Simulation summary

Ge₅N₈Si (Pm) was studied in DFT (PBEsol), where its mean electron effective mass equals 0.29 electron masses.

manganese selenide (MnSe) (P6₃/mmc) was studied in DFT-LDA, where its formation energy equals -0.40 eV per atom. In experiments on MnSe (α, Fm-3m), the formation enthalpy is -171.5 kJ/mol, or -0.8887 eV/atom (298.15 K).